formula & case & method & remark & result \\
\hline
clean α-Al$_{2}$O$_{3}$(0001) slab & surface Al atom (bonded to 3 O, and to Cl of the adsorbate; 0.4 Å above the adsorbate-free surface's top heavy atom) beside reacted Si2Cl6 (split into Cl5Si2 (on Al and O) and Cl (on Al)), adsorption density 0.73 nm⁻² & PBEsol ΔSCF on r2SCAN+rVV10 geometries & its lab check passed, but had no case like this; other products may be lower & E$_{B}$(Al 2p3/2) − E$_{B}$(substrate Al 2p3/2) 0.66 eV \\
Br⁻ production by DEA to gas-phase TaO$_{2}$Br with TaO$_{2}$ as the neutral fragment & - & CCSD(T)//ωB97X-D3(BJ) & not checked against measurements & thermodynamic threshold (T = 0 K) 0.65 eV \\
H⁺ dissociation from CH$_{4}$N$_{5}$⁺ (the conjugate acid of CH$_{3}$N$_{5}$) in aqueous medium & ligand, in any protonation state: 5-aminotetrazolate & DLPNO-CCSD(T)/CBS//B3LYP-D4 plus ωB97M-V/SMD solvation with no outer waters and a literature proton hydration energy & the same calculation in ωB97M-V/SMD missed its lab check; the method's mean absolute error on like measurements is 3.2 log units & −log K$_{a}$ at 25 °C -2.9 \\
reaction CO* → C* + O* on Si-terminated C54-TiSi2(111) precovered with 13.2 Si per nm² & 1.36 nm² surface supercell & rev-vdW-DF2 & the surface itself rearranges; the search may have missed a lower arrangement of the layer & C-O separation at the saddle point for the dissociating bond 1.94 Å; transition-state imaginary-mode wavenumber with immobile slab atoms, sign dropped 403 cm⁻¹; net charge on the adsorbate at the saddle point (Bader partitioning) -3.18 e; zero-point energy contribution to the forward activation barrier -0.03 eV \\